{"compound": "the reaction SiH3Cl* → SiH3* + Cl* on Si-terminated NiSi2(111) precovered with 9.5 Cl per nm²", "system": "1.15 nm² cell", "method": "harmonic transition-state theory on RPBE//rev-vdW-DF2", "remark": "the surface itself rearranges; the layer rearranges into a higher form than its reference, and a lower one may exist", "log10 of the reverse rate coefficient in s⁻¹ per surface site at 300 °C, for unit coverages of the reacting species": -0.7, "log₁₀ of the reaction probability per gas-surface collision at 300 °C, without blocking by the layer": -42.3}
{"compound": "Mo((CH3)3CN)2Cl2 adsorbed on Mo(110) precovered with 11.4 H per nm²", "system": "1.75 nm² cell", "method": "rev-vdW-DF2", "remark": "this method missed its lab check on clean surfaces; an adsorbed state may be short-lived; it may split as it lands", "shift in adsorption energy vs. the clean surface (positive if weaker) [eV]": 1.30}
{"compound": "[NbO(C2HO4)(C2O4)(H2O)2] in water", "system": "pentagonal bipyramidal, singlet, ligand bound by 4 carboxyl O, protonated at carboxyl O; ligand, in any protonation state: oxalate", "method": "ωB97M-V/SMD//B3LYP-D4 with 12 explicit outer waters", "net intrinsic atomic orbital charge of the outer-sphere water molecules [e]": 0.31}
{"compound": "clean iridium (111) surface", "system": "ordered monolayer of the amine C4H11N (R-NH2 → RNH2*, R = butyl), 3.93 molecules per nm², 1 per cell", "method": "optB88-vdW on rev-vdW-DF2 geometries", "remark": "not checked against measurements; a thicker slab probably binds a little more strongly", "SAM formation energy per molecule vs the unfunctionalized surface and gas-phase precursor (negative if exothermic) [eV]": -1.52}
{"compound": "hexagonal GeO2", "system": "Li atom occupying a Ge lattice site", "method": "DFT-HSE06", "max. stable charge state q [e]": 3, "minimum stable charge state [e]": -3}
{"compound": "PtAl2", "space_group": "Fm-3m", "system": "free-standing 0.49 nm thick (100) film, 3 atomic layers, both faces Al-terminated, 300 K, current along [011]", "method": "PBEsol on rescaled r2SCAN geometries", "remark": "not checked against measurements", "ballistic conductance per unit width [G₀/nm]": 4.77, "Sharvin conductance per unit area [×10¹⁵ S/m²]": 0.752, "ballistic G/A as a fraction of the bulk value": 0.845, "(σ/τ)/(σ/τ)_bulk at equal constant τ": 0.777}
{"compound": "gaseous Zr(OEt)2", "system": "name: diethoxozirconium", "method": "CCSD(T)//ωB97X-D3(BJ)", "remark": "not checked against measurements; a ground state's spin is unsure", "VIE [eV]": 5.91, "AIE [eV]": 5.71, "E(neutral) − E(anion) with both at the neutral equilibrium geometry [eV]": 0.33, "EA (adiabatic) [eV]": 0.68}
{"compound": "amorphous Ga-Zn oxide (Ga:Zn = 5:1)", "system": "Ga atom (neighbours O at 1.91, 1.95, 1.97, 1.97, 1.99 and 2.32 Å; nearest metal Ga at 2.80 Å; 2.36 Å from the defect) at interstitial H (charge +1; as a hydroxyl; nearest metals Ga at 2.3 Å, Ga at 2.4 Å, Ga at 2.7 Å, Ga at 2.9 Å and Ga at 3.1 Å)", "method": "r2SCAN ΔSCF", "remark": "not checked against measurements; a learned potential made the glass; without the cell's charged background, about 0.2 eV higher per unit of positive charge", "Ga 2p core-level binding energy shift relative to the Ga average in the defect-free film [eV]": 0.05}
{"compound": "RuAl(110)/FE-Hf0.5Zr0.5O2(001) (Pca2_1)/RuAl(110) junction at zero bias (short circuit)", "system": "8 cation planes thick, ordered alloy, CsCl-type RuAl strained to fit the film, abrupt single-domain model, polarization counted from cubic fluorite, with 1/2 O removed and 1/2 F added for each outermost cation at its top interface, polarized away from the top interface", "method": "RPBE on r2SCAN+rVV10 geometries", "remark": "the same calculation in HSE06 missed its lab check", "E_C − E_F at the interface that the polarisation points away from [eV]": 1.34, "E_C − E_F at the interface that the polarisation points towards [eV]": 1.52, "hole injection barrier at the electrode from which the polarization points away [eV]": 2.82, "hole Schottky barrier height with polarization pointing toward the interface [eV]": 2.64}
{"compound": "(10-10)-oriented GaN with one Ga–OH bond per surface Ga and one N–H bond per surface N", "system": "etch step *NH + HI(g) → I (on 1 Ga) + *NH-H (HI splitting its H-I bond), 0.99 nm² cell", "method": "RPBE//r2SCAN+rVV10", "remark": "not checked against measurements", "product energy minus the sum of the isolated reactant energies [eV]": 1.75}
{"compound": "bare amorphous Al2O3", "system": "Al atom (bonded to 3 C, and to O of the surface) of intact adsorbed AlMe3, coverage 0.90 per nm²", "method": "r2SCAN ΔSCF on r2SCAN+rVV10 geometries", "remark": "its lab check passed, but had no case like this; one small patch, and a learned potential made the glass; its calibration, in a metal, may not carry over; at best metastable, as a reacted form is lower", "BE(Al 2p3/2) relative to E_vac of the surface prior to adsorption (single-line experimental calibration) [eV]": 79.01}
{"compound": "O at a subsurface interstitial site of the Co/Si-terminated CoSi(100) surface", "system": "the most weakly bound atom of an adsorbed layer of 5.1 O atoms/nm² (4 per cell), with the others left on the surface, most stable site up to 2.15 Å deep", "method": "rev-vdW-DF2", "maximum host-atom displacement induced by all O atoms in the cell [Å]": 1.08, "total host strain energy E_strain from all O atoms in the cell [eV]": 2.77}